Formula  Case  Theory  Remark  Result
HCOOH* → CHOH* + O* on Ru(0001) precovered with 1.3 dmbd nm⁻²  1.59 nm² cell, dmbd: 2,3-dimethylbutadiene  RPBE//rev-vdW-DF2  an adsorbed state may be short-lived  reverse reaction barrier with respect to separately adsorbed products 1.10 eV
the reaction SiH3CH3* → CH3* + SiH3* on Si-terminated Mo3Si(110) precovered with 3.7 PF3 per nm²  1.35 nm² cell  RPBE//rev-vdW-DF2  the layer rearranges into a higher form than its reference, and a lower one may exist  reverse reaction barrier with respect to separately adsorbed products 0.88 eV; transition-state energy relative to the gas-phase reactant 1.46 eV; ETS(covered) − ETS(clean), both relative to the gas phase 1.22 eV
reaction Mo(PhMe)2* → Mo(cyclo[C(CH2)CHCHCHCHCH])(PhMe)* + H* on Mo(110) precovered with 9.1 O per nm²  1.75 nm² cell  RPBE//rev-vdW-DF2  the barrier may be too high, as the path starts above the reactants' lowest state; the layer rearranges into a higher form than its reference, and a lower one may exist  reverse reaction barrier with respect to separately adsorbed products 1.82 eV
Si2H6* + Br* ⟶ SiH3SiH2* + HBr* over the Si-terminated tetragonal-phase MoSi2(112) slab precovered with 6.5 Br atoms per nm²  1.24 nm² cell  r2SCAN+rVV10//rev-vdW-DF2  the same calculation in rev-vdW-DF2 missed its lab check on clean surfaces' barriers; the surface itself rearranges; the layer rearranges into a higher form than its reference, and a lower one may exist; the layer has a lower arrangement that the search missed; the barrier may be too high, as the path starts above the reactants' lowest state  reverse reaction barrier with respect to separately adsorbed products 1.14 eV
reaction CoCl2* + Si* → CoCl* + SiCl* on Co/Si-terminated CoSi(100) precovered with 13.7 Si per nm²  1.17 nm² cell  rev-vdW-DF2  this method missed its lab check on clean surfaces' barriers; the surface itself rearranges; the layer rearranges into a higher form than its reference, and a lower one may exist; the barrier may be too high, as the path starts above the reactants' lowest state; a lower path, on which other bonds change too, may exist; the path may rise further; the barrier may be too low, as DFT didn't follow the whole path; only an estimate, as no saddle converged  reverse reaction barrier with respect to separately adsorbed products 2.14 eV